DFT results

Q: What does HISS give for a (010)-oriented LiFeAl2O6 surface [C2/m] (8.4 Å thick) (remark: not the ground state)?
A: The conduction band minimum below the vacuum level is 4.96 eV.